Calculated properties

crystal & case & method & remark & Ga 1s binding energy shift in the initial-state approximation, relative to the Ga mean in the pristine film [eV] & ΔEB(Ga 1s, initial state) with respect to the same site in the defect-free cell [eV] \\
\hline
amorphous InGaZnO4 cooled from the melt at 270 K/ps & Ga atom (bonded to 4 O; 3.42 Å from the defect) at interstitial H (charge +1; as a hydroxyl; nearest metals Zn at 2.6 Å, In at 2.6 Å, In at 2.7 Å, Ga at 3.4 Å and Ga at 3.4 Å) & r2SCAN & not checked against measurements; a learned potential made the glass; without the cell's charged background, about 0.2 eV higher per unit of positive charge; with the core hole its sign may differ & -0.23 & 0.00 \\